Simulation summary

CH3CH(CH3)OH adsorbed on Mo(110) already carrying 8.0 Cl adatoms per square nanometre, 1.12 nm² of surface per periodic cell | rev-vdW-DF2 (remark: the layer rearranges into a higher form than its reference, and a lower one may exist) | d_min(O–Mo), adsorbate O to surface Mo: 2.22 Å | length of the longest C-C bond within the adsorbed species: 1.52 Å | internal C-O bond length of the adsorbate: 1.48 Å